clean NiSi(010) (Pnma setting, b the shortest axis), Ti atom (in Cl3Ti; bonded to 3 Cl, and to 3 Si and 4 Ni of the surface) of reacted TiCl4 (split into Cl3Ti (on Ni and Si) and Cl (on Si)), areal coverage of 0.89 per square nanometer by r2SCAN+rVV10 (remark: the thin slab distorts; the surface is metastable, as it has a lower form; other products may be lower) → distance from Ti to its nearest bonded Cl neighbour 2.32 angstrom, largest bond length d(Ti–Cl) 2.56 angstrom, min. Ti-Si bond length (to surface) 2.52 angstrom, largest Ti(adsorbate)–Si(surface) bond distance 2.87 angstrom, min. Ti-Ni bond length (to surface) 2.70 angstrom, largest Ti(adsorbate)–Ni(surface) bond distance 2.86 angstrom
clean Mo(110) surface, Ti atom (bonded to 4 Cl, and to 2 Mo of the surface) of intact adsorbed TiCl4, areal coverage of 0.89 per square nanometer by r2SCAN+rVV10 (remark: partly dissociated, with a bond stretched by over 18%; at best metastable, as a reacted form is lower) → distance from Ti to its nearest bonded Cl neighbour 2.38 angstrom, largest bond length d(Ti–Cl) 2.60 angstrom, length of the Ti-Mo bond to the substrate 2.56 angstrom, z − z(top heavy atom of the adsorbate-free surface) 2.1 angstrom